gas-phase silylation Rh(C2H4)2(acac) + SiH4 → Rh(C2H4)2(SiH3) + Hacac, Hacac: acetylacetone (enol), acac: acetylacetonate by transition-state theory with Eckart tunneling on r2SCAN-D4//ωB97X-D3(BJ) (remark: not checked against measurements) => base-10 logarithm of the limiting high-pressure rate constant k_∞ in cm³ molecule⁻¹ s⁻¹ at 100 °C -24.9, base-10 logarithm of the limiting high-pressure rate constant k_∞ in cm³ molecule⁻¹ s⁻¹ at 200 °C -22.2, base-10 logarithm of the limiting high-pressure rate constant k_∞ in cm³ molecule⁻¹ s⁻¹ at 300 °C -20.3, base-10 logarithm of the limiting high-pressure rate constant k_∞ in cm³ molecule⁻¹ s⁻¹ at 400 °C -19.0
gas-phase ligand-exchange reaction BCl3 + AlI3 → BCl2I + AlClI2 by transition-state theory with Eckart tunneling on PW6B95-D3(BJ)//ωB97X-D3(BJ) (remark: not checked against measurements; overstated, as the saddle lies below the reactants) => base-10 logarithm of the limiting high-pressure rate constant k_∞ in cm³ molecule⁻¹ s⁻¹ at 100 °C -13.8, base-10 logarithm of the limiting high-pressure rate constant k_∞ in cm³ molecule⁻¹ s⁻¹ at 200 °C -14.0, base-10 logarithm of the limiting high-pressure rate constant k_∞ in cm³ molecule⁻¹ s⁻¹ at 300 °C -14.2, base-10 logarithm of the limiting high-pressure rate constant k_∞ in cm³ molecule⁻¹ s⁻¹ at 400 °C -14.2
gas-phase reaction CoCp2 + Si(NH2)4 → Co(NHSi(NH2)3)Cp + CpH, second reactant: a molecular model of an amino group; surface modeled: silicon nitride by transition-state theory with Eckart tunneling on r2SCAN-D4//ωB97X-D3(BJ) (remark: not checked against measurements; another of the model's groups binds in the highest saddle, which may lie too low; needs a change of spin, so may be far slower) => log10 of the second-order rate constant (cm^3 molecule^-1 s^-1) for the S = 3/2 pathway at 100 °C in the infinite-pressure limit -30.6, log10 of the second-order rate constant (cm^3 molecule^-1 s^-1) for the S = 3/2 pathway at 200 °C in the infinite-pressure limit -27.1, log10 of the second-order rate constant (cm^3 molecule^-1 s^-1) for the S = 3/2 pathway at 300 °C in the infinite-pressure limit -24.8, log10 of the second-order rate constant (cm^3 molecule^-1 s^-1) for the S = 3/2 pathway at 400 °C in the infinite-pressure limit -23.2
gas-phase oxidative addition Ru(cod)(CO)2 + NH3 → RuH(NH2)(cod)(CO)2, cod: 1,5-cyclooctadiene by transition-state theory with Eckart tunneling on PW6B95-D3(BJ)//ωB97X-D3(BJ) (remark: the same calculation in ωB97M-V missed its lab check on rates; may be far slower at low pressure) => base-10 logarithm of the limiting high-pressure rate constant k_∞ in cm³ molecule⁻¹ s⁻¹ at 100 °C -27.2, base-10 logarithm of the limiting high-pressure rate constant k_∞ in cm³ molecule⁻¹ s⁻¹ at 200 °C -24.5, base-10 logarithm of the limiting high-pressure rate constant k_∞ in cm³ molecule⁻¹ s⁻¹ at 300 °C -22.7, base-10 logarithm of the limiting high-pressure rate constant k_∞ in cm³ molecule⁻¹ s⁻¹ at 400 °C -21.3